Computed values

* K2CuAsS4 (space group I-4): HSE mean atomic volume 25 A^3/atom